r²SCAN predicts that tetragonal K4IrO5 [I4, no. 79] has a m_e* of 1.90 mₑ.

HSE06 + SOC predicts that HgCd5O6 [C2/m] has a m_e* of 0.15 mₑ.